Simulation summary

Sr2PtGeN (space group P21/m) / DFT-r2SCAN / Pt 5d orbital occupancy per atom: 9.3 / EF-referenced center of mass of the occupied Pt 5d partial DOS: -3.28 eV / Ge 4s orbital occupancy per atom: 1.4 / EF-referenced center of mass of the occupied Ge 4s partial DOS: -8.82 eV / Ge 4p orbital occupancy per atom: 2.6 / EF-referenced center of mass of the occupied Ge 4p partial DOS: -3.71 eV
BaAg2Te2 (space group P-3m1) / r2SCAN+rVV10 / Ag 4d orbital occupancy per atom: 9.9 / barycentre of the filled part of the Ag 4d band referenced to the valence band edge Ev: -3.99 eV / Ba 5p orbital occupancy per atom: 6.0 / barycentre of the filled part of the Ba 5p band referenced to the valence band edge Ev: -13.45 eV / Te 5s orbital occupancy per atom: 1.8 / barycentre of the filled part of the Te 5s band referenced to the valence band edge Ev: -10.95 eV